Q: What does r2SCAN give for the (001) facet of FePTe (P21/c, No. 14) (11.0 Å slab)?
A: The mean nearest-neighbor separation is 2.285 Å, the slab thickness d between the centres of the outermost atoms is 9.674 Å and the minimum atomic pair distance r_min is 2.106 Å.